* YVO4 (I41/amd): r²SCAN surface energy weighted by Wulff facet area fractions 0.79 J/m^2, Wulff area ratio A_{hkl}/A_total for the dominant form 65 %, flatness of the equilibrium crystal habit 1, elongation of the crystal's equilibrium form 1.72, equilibrium morphology sphericity 0.84, nanoparticle formation energy (size 5 nm) -3.201 eV per atom